Computed values

Q: What does rev-vdW-DF2 on r2SCAN+rVV10 geometries give for the reaction Ga-O + NH3 → Ga-NH2 + H-O of one molecule with one Ga-O bond in amorphous Ga2O3 (at one 1.84 Å bond picked as typical, with the attacked Ga bonded to 4 O, and the leaving O to 3 Ga at angles of 114° and 114° to the bond) (remark: barely checked against measurements; a learned potential made the glass; other bonds change too; probably about 0.2 eV too low, to judge by coupled cluster on molecules; the search is unsure in glasses with a metal; the attacked bond doesn't fully break; includes a lasting rearrangement of the glass)?
A: The transition-state energy (relative to the free gas and the empty glass) is 2.58 eV.

Task: estimate the PBEsol on HSE06 geometries result for a La_Hf-Y_Zr pair in HfZrO4 (Pc, monoclinic) (polar orthorhombic phase, Hf and Zr in alternate (001) planes, charge -1, spin 1/2, about C1 symmetry, nucleus: O with 2 Hf at 2.05 to 2.12 Å and 1 Zr at 2.17 Å, 2.71 Å from the atom with the most spin) (remark: this charge is never the stable one; the defect's images may have set the spin's place).
Answer: isotropic ¹⁷O hyperfine coupling a -4.00 MHz, axial ¹⁷O hyperfine coupling b (A∥ = a + 2b) -9.61 MHz, quadrupole coupling eQVzz/h of ¹⁷O 0.71 MHz and net spin on the atom (in its Voronoi cell) 0.060 electrons

Task: estimate the r2SCAN-D4/SMD//B3LYP-D4 result for the aqueous cleavage of the Ge-Ge bond of Ge(GeH3)(OH)2-GeH3 (a cluster model of germanium) by HF2⁻ (6 further explicit waters, etchant at 1 mol/L, associative path) (remark: this method missed its lab check; ωB97M-V's barriers for Ge and SiGe are far above those from measured etch rates).
Answer: Gibbs energy barrier at 25 °C (largest rise from the reactants or any minimum reached first) 114.9 kJ/mol and log10 of the Eyring rate per bond in s⁻¹ (25 °C, 1 mol/L of etchant) -7.3

Task: estimate the ωB97X-D3(BJ) result for the gas-phase oxidative addition WCp2 + PH3 → WH(PH2)Cp2.
Answer: reaction entropy at 298 K and 1 bar -164.7 J/(mol K) and zero-point contribution to the reaction enthalpy 17.3 kJ/mol